According to DFT-r2SCAN, orthorhombic ThBC in Cmcm has a lowest optical vibration at Γ of -262 cm⁻¹ and a highest vibration at Γ, without the longitudinal shift of 945 cm⁻¹.

At the the free ion's multiplets level, Yb3AlC in Pm-3m shows a free f ion's effective moment at 300 K of 4.5 μB.

According to DFT-HSE06, orthorhombic K$_2$Pd$_3$Se$_4$ in Fddd has a computed least direct gap of 1.67 eV.

At the r2SCAN+rVV10 level, trigonal Ag$_2$ICl in P3m1 shows a density-of-states mass of the electrons of 0.27 mₑ, an electron mass in the lightest direction of 0.25 mₑ, an electron mass in the heaviest direction of 0.29 mₑ, an electrons' distance to the next band at their edge of 2.20 eV, a density-of-states mass of the holes of 2.17 mₑ and a hole mass in the lightest direction of 0.80 mₑ.